{"formula": "gas-phase ligand exchange between SiHF3 and SiH4 to form SiH2F2 and SiH3F", "xc": "CCSD(T)//ωB97X-D3(BJ)", "remark": "not checked against measurements", "enthalpy of activation at 298 K (singlet pathway, from separated reactants) [kJ mol⁻¹]": 187.8}
{"formula": "gas-phase ligand exchange between PtH(CH3)(CO)2 and BH3 to form PtH2(CO)2 and BH2CH3", "xc": "ωB97M-V//ωB97X-D3(BJ)", "remark": "not checked against measurements", "enthalpy of activation at 298 K (singlet pathway, from separated reactants) [kJ mol⁻¹]": -0.6}